Simulation summary

| compound | symmetry | system | method | result |
|---|---|---|---|---|
| bridgmanite (MgSiO3) | Pnma, #62 | +1.5% uniaxial strain along [100] | GGA-PBEsol | electron band mass 0.43 m_e |
| Nb2CN | P4/nmm, #129 | -0.8% uniaxial strain along [001] | r2SCAN meta-GGA | lattice constant a 3.142 Å; lattice constant c 8.863 Å; crystal density 8.039 g/cm^3; mean nearest-neighbour (NN) spacing 2.196 Å; shortest center-to-vertex distance in the N coordination polyhedron 2.222 Å; distance from nitrogen to the furthest atom in its first coordination sphere 2.245 Å |
| CaTaNb2O6 | Amm2, #38 | - | GGA-PBEsol | cell volume per atom 12.4 Å3/atom |
| LaCuSTe | P21/c | -0.75% biaxial strain in the (010) plane | r2SCAN meta-GGA | directional harmonic mean hole mass ⟨1/mh*⟩⁻¹ 0.348 m_e; elastic strain energy 1.140 meV per atom; ⟨σ∥⟩ (tension positive) -0.871 GPa |